First-principles data

α-cristobalite SiO2(101) surface with 4.9 single silanol groups per nm², Ga atom (bonded to 3 C, and to O of the surface) of intact adsorbed Ga(tBu)3, adsorbed at a surface density of 0.61 × 10¹⁴ per cm²
functional: r2SCAN+rVV10
shortest bond length Ga-C: 2.02 Å
longest bond length Ga-C: 2.03 Å
bond length Ga-O (to the surface): 2.25 Å
height above the adsorbate-free surface's top heavy atom: 2.2 Å